First-principles data

- m-HfO2, vanadium-for-Hf substitution, net spin 2 μB at charge -1 and 3 μB at charge -2: HISS (remark: such values missed their lab check) relaxation energy (charge -1, from the geometry of charge -2) 1.17 eV, Huang Rhys factor (charge -1, from the geometry of charge -2) 23, effective phonon energy (charge -1, along the -1/-2 configuration coordinate) 44 meV, relaxation energy (charge -2, from the geometry of charge -1) 1.22 eV, Huang Rhys factor (charge -2, from the geometry of charge -1) 26, effective phonon energy (charge -2, along the -1/-2 configuration coordinate) 42 meV
- wurtzite ZnO with Mg on 50% of the cation sites, (0001) film at +3% biaxial strain, one quasi-random Zn24Mg24O48 cell, uniform polarization reversal through the layered hexagonal structure: LDA spontaneous polarization (half the charge switched along c) 64.6 μC/cm²
- second intermediate in the aqueous cleavage of the Si-N bond of Si(NH2)2F-NHSiH3 (a cluster model of silicon nitride) by HF with H3O⁺, 3 further explicit waters, etchant at 1 mol/L, its parts already together, associative path; at this point: adduct: B3LYP-D4/C-PCM Si-N distance (bond to the leaving group) 1.766 Å, Si-O distance (new bond) 1.875 Å, angle between the new bond and the bond to the leaving group 178 degrees
- AlCl3 adsorbed on hydroxylated α-quartz SiO2(0001) with 9.7 geminal OH groups per nm², coverage 0.70 per nm², intact: RPBE-D3//r2SCAN+rVV10 (remark: the same calculation in r2SCAN+rVV10 missed its lab check) adsorption energy (against half a free Al2Cl6 molecule) -0.77 eV
- BHOC(CF3)(CHC(CF3)(O)) adsorbed on Cu(111): r2SCAN+rVV10//rev-vdW-DF2 (remark: the same calculation in rev-vdW-DF2 missed its lab check) formation energy (against BH3(g), H2O(g), CH4(g), HF(g) and H2(g)) 8.37 eV
- the gas-phase reaction HfF3 → HfF2 + F: a collision-limit estimate on r2SCAN-D4//PBE0-D3(BJ) (remark: not checked against measurements) log10 of an upper bound on the high-pressure rate constant in s⁻¹ (200 °C) -57.6, log10 of an upper bound on the high-pressure rate constant in s⁻¹ (300 °C) -44.6, log10 of an upper bound on the high-pressure rate constant in s⁻¹ (400 °C) -35.5
- reaction Si(SiH3)2(OH)-SiH3 + HF (Si-Si cleavage, aqueous, Si cluster model), 2 further explicit waters, etchant at 1 mol/L, associative path: LC-ωPBE-D3(BJ)/SMD//B3LYP-D4 (remark: this method missed its lab check) Gibbs energy barrier at 25 °C (largest rise from the reactants or any minimum reached first) 124.7 kJ/mol, log10 of the Eyring rate per bond in s⁻¹ (25 °C, 1 mol/L of etchant) -9.1
- Ru(CH3NC(CH3)NCH2)(Me-amd) adsorbed on Ru/Si-terminated CsCl-type RuSi(110), Me-amd: N,N'-dimethylacetamidinate: rev-vdW-DF2 (remark: this method missed its lab check) formation energy (against Ru(s), CH4(g), NH3(g) and H2(g)) 7.99 eV
- t-phase Hf0.5Zr0.5O2 (P42/nmc) with 6.25% La (cation-site basis) and 1.56% compensating O vacancies (O-site basis), clamped to the polar phase's (001) plane at -1% biaxial strain, in its own lowest orientation, one quasi-random Hf15Zr15La2O63 cell: r2SCAN+rVV10 effective coordination number of O 3.3, mean bond length of O 2.143 Å
- bare TiN(100), Si atom (in C4H12NSi; bonded to N and 2 C, and to Ti of the surface) of the adsorbed product of the step SiMe2(NMe2)2 → SiMe2(NMe2)* + NMe2*, coverage 0.86 per nm²: r2SCAN ΔSCF on r2SCAN+rVV10 geometries (remark: not checked against measurements; the product may have lower forms; the hole is probably overscreened in this small cell) core-level Si 2p3/2 binding-energy shift (relative to Si bonded to 2 N and 2 C in gaseous SiMe2(NMe2)2, after adding the adsorbate-free surface's work function) -3.16 eV, final-state (screening) part of the Si 2p3/2 shift (relative to Si bonded to 2 N and 2 C in gaseous SiMe2(NMe2)2, after adding the adsorbate-free surface's work function) -2.42 eV
- In-Ga-Zn oxide (amorphous, 10:1:1 metal atomic ratio), H atom (neighbours In at 1.82 Å (which has 5 O), In at 2.15 Å (5 O); nearest O at 2.75 and 2.76 Å) at interstitial H (charge -1; as H on metal; nearest metals In at 1.8 Å, In at 2.1 Å, In at 2.9 Å, In at 2.9 Å and In at 3.2 Å): LAK on r2SCAN geometries (remark: such values missed their lab check, which had only other elements; a learned potential made the glass; usually not the lowest form at this charge) quadrupole coupling C_Q of ²H 0.053 MHz, field-gradient asymmetry η 0.30
- otherwise Cl-covered Ge(001)-2×1, reaction BH3(g) → BH2* + H* (dissociative adsorption) at the two atoms of one dimer (bare Ge and bare Ge), 2.56 nm² cell: HSE06-D3(BJ)//r2SCAN+rVV10 with a ωB97M-V cluster correction (remark: r2SCAN+rVV10 missed its lab check on barriers; other bonds change too) reverse barrier 0.24 eV